| crystal | case | functional | remark | result |
|---|---|---|---|---|
| an O vacancy with added NH near the interface of amorphous HfO2 on amorphous In2O3 | 5.4 Å into the amorphous HfO2 from interface 1 | HISS | one site in one model; a nearby site is lower; a lower state of another sort isn't counted; a lower structure may be missing; not checked against measurements | binding energy (positive if bound) relative to a free NH radical (Fermi level at the CBM of amorphous In2O3) 4.88 eV |
| O vacancy decorated with NH near the interface of amorphous HfO2 on amorphous InGaZn4O7 | 0.6 Å into the amorphous InGaZn4O7 from interface 1 | HISS | one site in one model; a nearby site is lower; a lower state of another sort isn't counted; includes a wider rearrangement of the stack; a lower structure may be missing; not checked against measurements | binding energy (positive if bound) relative to a free NH radical (Fermi level at the CBM of amorphous InGaZn4O7) 4.96 eV |
| O vacancy–NH complex near the amorphous SiO2/amorphous InGaZnO4 interface (model 2) | 0.5 Å into the amorphous InGaZnO4 from interface 1 | HISS | one site in one model; includes a wider rearrangement of the stack; not checked against measurements | binding energy (positive if bound) relative to a free NH radical (charge +1 before and after) 4.32 eV; binding energy (positive if bound) relative to a free NH radical (charge 0 before and after) 5.60 eV; binding energy (positive if bound) relative to a free NH radical (Fermi level at the CBM of amorphous InGaZnO4) 5.60 eV |